Calculated properties

Formula	Symmetry	Method	Remark	Result
AlGaCu2Te4	I-4	PBEsol, with HSE06's band energies	not converged	electron momentum relaxation time 110 fs; best-axis electron mobility from a full-matrix-element calculation 720 cm²/Vs; basal-plane electron mobility (tetragonal, trigonal or hexagonal crystal) 720 cm²/Vs; weighted mobility of electrons 200 cm²/Vs; electron mobility along the c axis of a tetragonal, trigonal or hexagonal crystal 620 cm²/Vs
LiErCl4	P2/c	PBEsol, with HSE06's band energies	-	electron momentum relaxation time 4 fs; best-axis electron mobility from a full-matrix-element calculation 6 cm²/Vs; n-type Seebeck coefficient magnitude predicted by that model for 10¹⁸ carriers/cm³ 560 μV/K; n-type density-of-states effective mass from HSE06 bands 2.38 m_e; n-type weighted mobility μn(md*/m0)^(3/2) 15 cm²/Vs
BeSiSb2	I-42d	PBEsol, with HSE06's band energies	-	electron momentum relaxation time 140 fs; best-axis electron mobility from a full-matrix-element calculation 740 cm²/Vs; n-type Seebeck coefficient magnitude predicted by that model for 10¹⁸ carriers/cm³ 350 μV/K; n-type density-of-states effective mass from HSE06 bands 0.55 m_e; acoustic-phonon contribution to the hole resistivity, to the nearest 5% 30 %; momentum relaxation time τm for holes 260 fs
Be2Si2Sb3P	C2	PBEsol, with HSE06's band energies	-	electron momentum relaxation time 170 fs; best-axis electron mobility from a full-matrix-element calculation 1000 cm²/Vs; n-type Seebeck coefficient magnitude predicted by that model for 10¹⁸ carriers/cm³ 330 μV/K; n-type density-of-states effective mass from HSE06 bands 0.44 m_e; acoustic-phonon contribution to the hole resistivity, to the nearest 5% 10 %; momentum relaxation time τm for holes 260 fs